DFT results

Crystal & Space group & Theory & Calculated absorption onset energy minus bandgap [eV] & Direct optical absorption onset E$_{onset}$ at 10 μm⁻¹ [eV] & α$_{direct}$ at λ = 589 nm [per μm] & Limiting efficiency of a 0.5-micrometre-thick solar cell based on the direct absorption spectrum [%] \\
\hline
GeP2 & Pbam & r2SCAN+rVV10 shifted to the HSE06 gap & 0.21 & 2.91 & 2.7 & 23.8 \\